Calculated properties

crystal  space group  method  remark  formation energy [eV/atom]
Sc3Cu2AgSe6  P-31m  DFT (LDA)  doubtful: it includes the strain energy of another functional's geometry  -1.05